First-principles data

When the (001) surface of CaCu2V2O8 (P21/c) is calculated with DFT-r2SCAN, the IP is 5.51 eV.